Calculated properties

Calculations on BHF adsorbed on Pt(111) with rev-vdW-DF2 yield a q_Bader(ads) of 0.35 e, a work function change upon adsorption at one adsorbate per 1.29 nm² of -0.03 eV and a highest unscaled harmonic adsorbate frequency ω_max of 2498 1/cm.

Calculations on the reaction Ru(PhEt)(Et-chd·H)* + H2 → RuH(PhEt)(Et-chd·H)* + H* (with that H on an atom that held the fragment) on amorphous SiO2 with 4.1 OH per nm², carrying the product of O-H* + Ru(PhEt)(Et-chd) → O-Ru(PhEt)(Et-chd·H)* (1.45 nm² cell) with rev-vdW-DF2//r2SCAN+rVV10 (remark: not checked against measurements; a lower path may exist; one patch of a glass that a learned potential made; other bonds change too; the precursor's own reaction is doubtful; the saddle may be that of another motion; the slab has a lower form) yield an activation barrier relative to the adsorbed state of 0.83 eV and an apparent activation energy relative to the separated reactants of 0.75 eV.

With r2SCAN on r2SCAN+rVV10 geometries, we obtain for intact adsorbed EtCOOH on bare Mo(110) slab (coverage 0.89 per nm²) a work function with the adsorbate present of 3.92 eV.

With r2SCAN, we obtain for a Ga atom (neighbours O at 1.82, 1.83 and 1.84 Å; H at 1.60 Å; nearest metal Ga at 2.84 Å; 1.6 Å from the defect) at an O vacancy holding one H (charge -1; as H on metal; the missing O was bonded to 1 Ga and 2 Zn; nearest metals Zn at 1.9 Å, Ga at 2.0 Å, Zn at 2.1 Å, Ga at 2.6 Å and Zn at 2.9 Å) in InGaZnO4 with an amorphous structure (remark: not checked against measurements; a learned potential made the glass; metals trap two of the electrons, and in HSE06 such forms are almost never as stable as charge +1; includes a lasting rearrangement of the glass; without the cell's charged background, about 0.2 eV higher per unit of positive charge; with the core hole its sign may differ) a Ga 1s binding energy shift in the initial-state approximation, relative to the Ga mean in the pristine film of 0.10 eV and an initial-state Ga 1s core-level binding energy shift relative to the same atom in the defect-free structure of 0.25 eV.

Calculations on Au on Hf's site in monoclinic HfO2 (space group P21/c) (net spin 0 μB at charge -3 and 1 μB at charge -4) with HSE06 (remark: it has rearranged away from the named sites; one charge is never the lowest (negative U); such energies were too low in their lab check) yield a vertical absorption energy for exciting an electron from the defect at charge -4 to the conduction band of 2.18 eV.

With PBEsol + Boltzmann transport, we obtain for fcc Cu(111) with 7.9 F atoms per nm², deposited at random and annealed (mean of 2 samples, 89 Å² surface cell) (remark: the same calculation in r2SCAN missed its lab check) a fraction of drift momentum lost in surface scattering, 1 - p (0 if specular) of 0.567 and a Δρ·d per surface, thick-film limit of 6.55 μΩ cm nm.

Calculations on interstitial O2 in a-InGaZnO with In:Ga:Zn = 10:1:1 (at a site beside a void where it rests at charge 0 as a triplet O2 molecule, with O bonded to no metal, and O bonded to no metal, Fermi level at the conduction band minimum, against O2 gas) with HSE06 (relaxed in HSE06) (remark: a learned potential made the glass; not checked against measurements, and a related check on crystals missed; without dispersion; one site in one model; includes a lasting rearrangement of the glass) yield an E_form, charge state -2 of 0.56 eV.

With DD-PBE0 on HSE06 geometries, we obtain for fluorine on the oxygen site in ordered Hf0.5Zr0.5O2 (space group Pc, #7) (polar orthorhombic phase, Hf and Zr in alternate (001) planes, charge 0, spin 1/2, on the O site with 1 Hf and 2 Zr at a mean 2.11 Å, about C1 symmetry, nucleus: Zr with 6 O at 2.11 to 2.39 Å and 1 F at 2.20 Å, with the most spin) a Voronoi spin population of the atom of 0.450 electrons.

With transition-state theory on rev-vdW-DF2//r2SCAN+rVV10, we obtain for the reaction O-H* + Hf(NMe2)4 → O-Hf(NMe2)3* + HNMe2 (Hf(NMe2)4 = tetrakis(dimethylamido)hafnium) at a full inhibitor layer of (dimethylamino)trimethylsilane (bound by SiMe3(NMe2) + H* → SiC3H9* + C2H7N; 2.7 per nm²) on OH-terminated amorphous Al2O3 (7.2 OH nm⁻²) (1.11 nm² cell, gas at 10 Pa) (remark: not checked against measurements; one patch of a glass that a learned potential made; the slab has a lower form; with estimated vibrations) a lg(r_net / s⁻¹) per site, competing pathways excluded, T = 150 °C of -22.4, a lg(r_net / s⁻¹) per site, competing pathways excluded, T = 250 °C of -19.2 and a lg(r_net / s⁻¹) per site, competing pathways excluded, T = 350 °C of -16.9.

Calculations on an unsupported 6-cation-layer ZrO2 (110) slab cleaved from the tetragonal P42/nmc phase (indexed on a 3.6 × 3.6 × 5.2 Å cell, bare) with one-shot HSE06 on r2SCAN+rVV10 orbitals and geometries (remark: not checked against measurements) yield a polymorph energy of the bulk from which the slab was cut, measured from the monoclinic (P21/c) bulk of 96.6 meV per cation.

With HSE06 on r2SCAN geometries, we obtain for an O atom (bonded to 3 Ga at 1.86 to 1.92 Å) (the highest in coupling of 3 such) in amorphous Ga-Zn oxide (Ga:Zn = 5:1) (defect-free, quenched sample 2) (remark: such values missed their lab check; a learned potential made the glass) a ¹⁷O quadrupolar coupling constant C_Q of 6.35 MHz.

With r2SCAN with HSE06 band edges, we obtain for molybdenum on the aluminum site in ordered Ga0.25Al0.75P (space group P-43m, #215) (an ordered alloy) a maximum stable charge state, q_max of 1 e and a lowest stable charge state of -1 e.